Simulation summary

When GaAs (P63/mmc) (at 1.5 GPa) is calculated with rev-vdW-DF2 (remark: doubtful), the c lattice constant is 6.544 angstrom. When Mo3CrN4 (P-3m1) (+1.6% uniaxial strain along [1-100]) is calculated with PBE, the density of states N(E) averaged over approximately E_F ± 0.2 eV is 0.580 states/eV per atom. When tetragonal GeSc2Te4 (I-4m2) (P = 4 GPa) is calculated with LDA, the a is 5.661 angstrom, the c lattice constant is 11.19 angstrom, the crystallographic density D_x is 6.231 g/cc and the mean nearest-neighbour distance is 2.806 angstrom. We ran B3LYP on monoclinic TiSi2O6 (C2) and found that its calculated direct band gap is 6.447 eV. When monoclinic HgZn7SeTe7 (Pm) (-1% uniaxial deformation along [001]) is calculated with r²SCAN, the directionally averaged hole effective mass (harmonic mean) is 0.271 mₑ, the strain energy is 0.774 meV/atom and the uniaxial stress (tension positive) is -0.841 GPa. We ran revPBE on cubic RbPbI3 and found that its average volume per atom is 54.7 Å³ per atom. When rhombohedral GaAlO3 (R-3) (-1.5% (0001) biaxial strain) is calculated with MACE-MPA-0 (machine-learned potential), the strain energy is 6.566 meV/atom and the average in-plane normal stress (+ tensile, − compressive) is -7.648 GPa. We ran LDA on InGaS2 (P-6m2) and found that its lowest optical phonon frequency at Γ (imaginary shown as negative) is 20.73 cm-1.